Calculated properties

[r2SCAN+rVV10] PtTe2 [P63mc]: maximum ρλ over the transport axes = 45.5 ×10⁻¹⁶ Ω m²
[r²SCAN] β-SrSi2: maximum ρλ over the transport axes = 35.1 ×10⁻¹⁶ Ω m²
[r2SCAN+rVV10] orthorhombic Zn2Y5Te2 [Cmcm, orthorhombic]: maximum ρλ over the transport axes = 116 ×10⁻¹⁶ Ω m², spin polarization of the current = 22 %
[r²SCAN] monoclinic Zn3Mn4Cr2N3 [C2/c, monoclinic]: maximum ρλ over the transport axes = 73.6 ×10⁻¹⁶ Ω m²
[r²SCAN] Ti2Ni2Sn [Cmmm]: maximum ρλ over the transport axes = 33.8 ×10⁻¹⁶ Ω m²
[r²SCAN] monoclinic AlCa4P [P2/c, monoclinic]: maximum ρλ over the transport axes = 413 ×10⁻¹⁶ Ω m²
[r²SCAN] Ta4GaSi [P4/mcc]: maximum ρλ over the transport axes = 25.3 ×10⁻¹⁶ Ω m²
[r²SCAN] monoclinic Sn3PtLa [P2_1/m, monoclinic]: maximum ρλ over the transport axes = 46.4 ×10⁻¹⁶ Ω m²
[r²SCAN] monoclinic Ni3Y2Si2 [C2/m, monoclinic]: maximum ρλ over the transport axes = 22.9 ×10⁻¹⁶ Ω m²
[r²SCAN] orthorhombic In2RhLa5 [Pbam, orthorhombic]: maximum ρλ over the transport axes = 32.2 ×10⁻¹⁶ Ω m²
[r²SCAN] rhombohedral Ir7Y3B2 [R-3m, rhombohedral]: maximum ρλ over the transport axes = 20.1 ×10⁻¹⁶ Ω m²
[r²SCAN] tetragonal Pd9Ta2Hf [I4/mmm, tetragonal]: maximum ρλ over the transport axes = 35.0 ×10⁻¹⁶ Ω m²
[r²SCAN] tetragonal FeZr4 [I4/m, tetragonal]: maximum ρλ over the transport axes = 16.0 ×10⁻¹⁶ Ω m²
[r²SCAN] tetragonal Zn4Co [I4/mmm, tetragonal]: maximum ρλ over the transport axes = 25.5 ×10⁻¹⁶ Ω m²
[r²SCAN] orthorhombic RhCaAs2 [Pnma, orthorhombic]: maximum ρλ over the transport axes = 124 ×10⁻¹⁶ Ω m²
[r2SCAN+rVV10] tetragonal RuKP [P4/nmm, tetragonal]: maximum ρλ over the transport axes = 51.4 ×10⁻¹⁶ Ω m²
[r²SCAN] BaAgIn2 [R-3m]: maximum ρλ over the transport axes = 44.8 ×10⁻¹⁶ Ω m²
[r2SCAN+rVV10] tetragonal Bi3InPt4Sr2 [P-4m2, tetragonal]: maximum ρλ over the transport axes = 46.5 ×10⁻¹⁶ Ω m²
[r²SCAN] tetragonal Ga2Y4O [I4/mmm, tetragonal]: maximum ρλ over the transport axes = 75.4 ×10⁻¹⁶ Ω m²
[r2SCAN+rVV10] hexagonal Bi2GaLa [P6/mmm, hexagonal]: maximum ρλ over the transport axes = 50.6 ×10⁻¹⁶ Ω m²
[r²SCAN] orthorhombic IrHf3N [Cmcm, orthorhombic]: maximum ρλ over the transport axes = 41.8 ×10⁻¹⁶ Ω m²
[r2SCAN+rVV10] orthorhombic Y2LaSb3 [Immm, orthorhombic]: maximum ρλ over the transport axes = 97.5 ×10⁻¹⁶ Ω m²
[r²SCAN] tetragonal Rh2ScGe [I4/mmm, tetragonal]: maximum ρλ over the transport axes = 66.6 ×10⁻¹⁶ Ω m²
[r²SCAN] hexagonal ZnPdSr [P-6m2, hexagonal]: maximum ρλ over the transport axes = 22.0 ×10⁻¹⁶ Ω m²
[r²SCAN] Cr5Te2Se6 [C2/m]: maximum ρλ over the transport axes = 64.6 ×10⁻¹⁶ Ω m², spin polarization of the current = 77 %
[r²SCAN] tetragonal Ga7NiSr2 [P-4m2, tetragonal]: maximum ρλ over the transport axes = 32.7 ×10⁻¹⁶ Ω m²
[r²SCAN] PtCuAu3 [C2/c]: maximum ρλ over the transport axes = 11.8 ×10⁻¹⁶ Ω m²
[r²SCAN] Sr3AgIn [Cmcm]: maximum ρλ over the transport axes = 31.4 ×10⁻¹⁶ Ω m²
[r²SCAN] rhombohedral La8O5N3 [R-3m, rhombohedral]: maximum ρλ over the transport axes = 15.2 ×10⁻¹⁶ Ω m²
[r²SCAN] monoclinic In9Ag11 [P2/m, monoclinic]: maximum ρλ over the transport axes = 21.1 ×10⁻¹⁶ Ω m²
[r²SCAN] tetragonal Os2EuP2 [I4/mmm, tetragonal]: maximum ρλ over the transport axes = 19.1 ×10⁻¹⁶ Ω m², spin polarization of the current = -12 %
[r²SCAN] Sc10Si3Sb3 [P-62m]: maximum ρλ over the transport axes = 25.7 ×10⁻¹⁶ Ω m²